Calculated properties

We ran r²SCAN+SOC on tetragonal PtCu₄ (001) (I4/m) (5.5-Å-thick slab) (remark: doubtful: the k-mesh, or the interpolation on it, may be too coarse) and found that its work function φ is 4.91 eV.
We ran r²SCAN+SOC on rhombohedral Y₄AuCu₂Zn (101̄0) (R3̄m) (7.1-Å-thick slab) and found that its work function φ is 3.13 eV.
We ran PBEsol on cubic HfIr₂Zn (110) (Fm3̄m) (6.6-Å-thick slab) and found that its work function φ is 4.64 eV.
We ran r2SCAN on rhombohedral PtPd₂Te₆ (112̄0) (R3̄) (10.5-Å-thick slab) and found that its work function φ is 5.03 eV.
When tetragonal Mg₃HfPd₄ (110) (P4/mmm) (4.6-Å-thick slab) is calculated with PBEsol, the work function φ is 3.94 eV.
When orthorhombic Hf₂Zr₂CN (100) (Cmmm) (3.8-Å-thick slab) is calculated with r2SCAN, the work function φ is 3.68 eV.
When rhombohedral SrGe₂ (112̄0) (R3̄m) (6.2-Å-thick slab) is calculated with optPBE-vdW, the work function φ is 3.32 eV.
We ran GAM on a (110) surface slab of ScPt (approximately 14 Å thick) and found that its work function φ is 3.46 eV.
When tetragonal Zr₂Ta₂Rh (101) (I4/mmm) (13.0-Å-thick slab) is calculated with r²SCAN+D3(BJ), the work function φ is 3.08 eV.
We ran PBEsol on monoclinic Sc₂W₂C₃ (001) (C2/m) (10.3-Å-thick slab) and found that its work function φ is 4.37 eV.
We ran r²SCAN+D3(BJ)-ATM on the (101) surface of Rh2PdSi2 (P4/mbm) (10.3 Å film) and found that its work function φ is 4.73 eV.
We ran r²SCAN+SOC on tetragonal LaPdZnGa₂ (100) (I4̄m2) (8.7-Å-thick slab) and found that its work function φ is 3.66 eV.
When tetragonal Sc₂RhPd (110) (P4/mmm) (9.0-Å-thick slab) is calculated with r²SCAN+SOC, the work function φ is 3.85 eV.
We ran HSE06 on cubic HfPdCuIn (110) (F4̄3m) (13.6-Å-thick slab) and found that its work function φ is 4.25 eV.
When the (100) surface of NbPd7 (I4/mmm) (5.9 Å film) is calculated with PBEsol, the work function φ is 4.86 eV.
When tetragonal Zr₂Sb (100) (I4/mmm) (4.1-Å-thick slab) is calculated with HSE06, the work function φ is 3.58 eV.
When tetragonal La₂Fe₂O₃S₂ (100) (I4/mmm) (7.9-Å-thick slab) is calculated with HSE06 (remark: doubtful: the run may have ended in a false, metastable or unconverged electronic or spin state), the work function φ is 3.09 eV.
We ran r²SCAN+SOC on orthorhombic CaPtAl (010) (Pbcm) (15.1-Å-thick slab) and found that its work function φ is 3.35 eV.
When orthorhombic Pt₅Cu₂Ga (100) (Pbam) (13.4-Å-thick slab) is calculated with r2SCAN, the work function φ is 4.90 eV.
We ran WC on tetragonal VGa₃ (100) (I4/mmm) (3.7-Å-thick slab) and found that its work function φ is 4.55 eV.
When tetragonal ScZrZn₂ (110) (P4/mmm) (9.2-Å-thick slab) is calculated with r²SCAN+SOC, the work function φ is 3.90 eV.
When the (110) surface of Ba3Rh (Cmcm) (12.2 Å film) is calculated with SOGGA, the work function φ is 2.30 eV.
When tetragonal La₂PdGa (110) (P4/mmm) (12.9-Å-thick slab) is calculated with LDA, the work function φ is 3.04 eV.
When hexagonal Zr₂VCo₃ (101̄0) (P6₃/mmc) (8.7-Å-thick slab) is calculated with PBEsol, the work function φ is 3.71 eV.